Calculated properties

compound & symmetry & system & theory & remark & result \\
\hline
Al2 Pt1 & Fm-3m, #225 & F hopping between interstitial positions & r2SCAN & not checked against measurements; a lower, broken-up form of the interstitial isn't counted; one hop wasn't confirmed by a DFT saddle, so a barrier may be higher; in at least one functional the barrier is too small to resolve & migration barrier for diffusion in three dimensions (without zero-point energy) 0.30 eV; migration barrier for diffusion in three dimensions (with zero-point energy) 0.28 eV \\
Ru & P6_3/mmc, #194 & B hopping between interstitial positions & PBEsol on rescaled r²SCAN geometries & the same calculation in r2SCAN missed its lab check on diffusivities & migration barrier for diffusion in three dimensions (without zero-point energy) 2.10 eV; migration barrier for diffusion in three dimensions (with zero-point energy from r2SCAN) 2.06 eV \\
Rh & Fm-3m, #225 & H hopping between interstitial positions & r2SCAN & this method missed its lab check on activation energies & migration barrier for diffusion in three dimensions (without zero-point energy) 0.38 eV; migration barrier for diffusion in three dimensions (with zero-point energy) 0.45 eV \\
Si2 Ti1 & Fddd, #70 & He hopping between interstitial positions & r2SCAN & not checked against measurements & migration barrier for diffusion in three dimensions (without zero-point energy) 0.25 eV; migration barrier for diffusion in three dimensions (with zero-point energy) 0.21 eV \\
Al1 Ti1 & P4/mmm, #123 & O hopping between interstitial positions & RPBE on rescaled r²SCAN geometries & not checked against measurements; run without spin, though r2SCAN would give the crystal moments; a lower path may have been missed; reaching this path from the most stable site may cost more & migration barrier for diffusion in three dimensions (without zero-point energy) 1.20 eV; migration barrier for diffusion in three dimensions (with zero-point energy from r2SCAN) 1.18 eV \\
Al2 Cu1 & I4/mcm, #140 & I hopping between interstitial positions, via a kick-out step in which I replaces a lattice Al atom & r2SCAN & not checked against measurements; the small cell strains the interstitial, raising its energy; the small cell strains the saddle, raising its energy; the whole cell distorts at a saddle, so it may depend much on the cell's size & migration barrier for diffusion in three dimensions (without zero-point energy) 1.50 eV; migration barrier for diffusion in three dimensions (with zero-point energy) 1.49 eV \\
Ni3Si & Pm-3m & B migration by the interstitial mechanism & PBEsol on rescaled r²SCAN geometries & not checked against measurements & migration barrier for diffusion in three dimensions (without zero-point energy) 1.54 eV; migration barrier for diffusion in three dimensions (with zero-point energy from r2SCAN) 1.49 eV \\
Mo & Im-3m & Cl migration by the interstitial mechanism & PBEsol on rescaled r²SCAN geometries & not checked against measurements & migration barrier for diffusion in three dimensions (without zero-point energy) 0.12 eV; migration barrier for diffusion in three dimensions (with zero-point energy from r2SCAN) 0.10 eV \\